1. Li2CN2 (I4/mmm): HSE06@PBE computed minimum vertical band gap 4.828 eV
2. cubic AlP, under +1.5% shear between [001] and [110]: HSE06 computed minimum vertical band gap 4.091 eV; vs expt.: unstrained AlP (F-43m): smallest direct gap = 3.62 eV
3. antifluorite K2S, 1.5 GPa: HSE06@PBE computed minimum vertical band gap 3.865 eV
4. Ga2NP (Pmc21): GW (G0W0 from PBE) computed minimum vertical band gap 0.987 eV
5. zircon-type HfSiO4: GLLB-SC computed minimum vertical band gap 8.950 eV
6. YScIn2N4 (P4mm): HSEsol computed minimum vertical band gap 1.665 eV
7. Zn2HgSSe2 (I-4m2): PBEsol+D3 computed minimum vertical band gap 0.613 eV
8. Ga2InN3 (I-4m2): PBE0@PBE computed minimum vertical band gap 2.372 eV
9. NaBiSe2 (R-3m): vdW-DF-C09 computed minimum vertical band gap 1.293 eV
10. ordered Sc0.5Ga0.5N (P-4m2): mBJ computed minimum vertical band gap 4.061 eV
11. delafossite CuInO2 (R-3m): GGA-PBEsol computed minimum vertical band gap 0.775 eV
12. ordered AlP0.5Sb0.5 (P3m1), -1.5% isotropic strain within the (0001) plane: HSE06 computed minimum vertical band gap 0.915 eV